DFT results

Calculations on SrCaPd₂H₄ in P4/mmm, #123 with GGA-PBEsol yield a logarithmic average phonon frequency ω_log of 39.8 meV, a London magnetic penetration depth of the defect-free crystal of 39 nm, a ξ_0 (clean limit) of 5543 nm and a λ⟨ω²⟩ of 1945 meV². Calculations on TlBaI₃ in P4/nmm, #129 with r²SCAN+rVV10 yield a theoretical band-gap energy of 2.86 eV. Calculations on Zn2AlSbSe2 in P3m1 with r²SCAN+rVV10 yield an atomic volume of 24.8 A^3/atom. With HSE, we obtain for Mg3TeO6 in R-3 an ion-clamped dielectric constant of 3.02, a min. optical phonon freq. (Γ point) of 153 cm^-1 and a frequency of the highest optical mode at the Γ point (LO–TO splitting included) of 819 cm^-1. With r²SCAN, we obtain for Na13Mg4(CO3)8Cl5 in F23 an ion-clamped dielectric constant of 2.38, a min. optical phonon freq. of 69 cm^-1, a frequency of the highest optical mode at the Γ point (LO–TO splitting included) of 1562 cm^-1 and an inverse effective dielectric constant (1/ε_∞ − 1/ε_0) of 0.267. With r²SCAN, we obtain for WTeO₆ in R3̄, #148 a static k value of 34.4. Calculations on Na₂TiNiH₆ in P4mm, #99 with r²SCAN+rVV10, for the best-conducting or the mean polarisation yield a threshold energy for interband transitions to give ε″ = 1 (most conductive or averaged polarisation) of 0.49 eV and a lowest plasmon energy for the most conductive or the average polarisation of 4.73 eV. Calculations on La₂GeBr₂ in R3̄m, #166 with HSE06+D3 yield a theoretical direct gap E_g^dir of 0.82 eV and a mass per unit volume of 5.31 g/cc. Calculations on Ti₃CO in Imm2, #44 with r²SCAN yield an atomic volume of 11.7 A^3/atom. Calculations on CaSnSiS4 in Pnma with r²SCAN yield a magnetic moment per atom of 0.00 Bohr magnetons per atom. With HSE, we obtain for AlSiSe3 in R-3 a theoretical band-gap energy of 2.58 eV. With r²SCAN+D4, we obtain for PBr₃ in R3̄, #148 an atomic volume of 34.0 A^3/atom.